{"formula": "SrLaFe2O6", "sg": "No. 225", "xc": "r2SCAN meta-GGA", "remark": "doubtful: the cell and its end members may not have kept one structure", "ΔH_mix relative to SrFeO3 (Pm-3m) and LaFeO3 (Pm-3m) [meV per atom]": -45.14}